Computed values

Task: estimate the optB88-vdW result for Ag₄SrZn (No. 187).
Answer: mean atomic volume 21.8 Å^3/atom

Task: estimate the DFT-r2SCAN result for Al₆Ge₂Mn (No. 189).
Answer: mean atomic volume 15.8 Å^3/atom